Calculations on N on O's site next to N on O's site in rutile SnO2 [P42/mnm] with r2SCAN yield a charge-state transition level (3+/2+) referenced to the VBM of 0.67 eV, a charge-state transition level (2+/0) referenced to the VBM of 0.97 eV, a charge-state transition level (0/-) referenced to the VBM of 1.52 eV and a charge-state transition level (-/2-) referenced to the VBM of 2.01 eV.
With HSE06, we obtain for a sulfur-for-nitrogen substitution in PbC12N4H10Br2 [P-1] (Wyckoff site 2i, x = 0.49, y = 0.56, z = 0.47) (remark: further charges may be stable) a charge-state transition level (+/0) referenced to the VBM of 0.71 eV and a charge-state transition level (+/0) under the CBM of 1.79 eV.
With r2SCAN, we obtain for a random solid solution of Hf2Si0.5Ga0.5 [I4/mcm] an energy of mixing of -1.1 meV atom⁻¹, a mixing enthalpy interaction parameter of -0.013 eV per shared site, a density ρ of 11.79 g/cm³ and a relative excess volume V^E/V_Vegard of 0.1 %.
With r²SCAN with HSE06 band edges, we obtain for a cadmium-for-silver substitution in cubic Ag2O (at the chemical potentials of the host's decomposition phases) (remark: further charges may be stable) a midgap formation energy of 1.34 eV.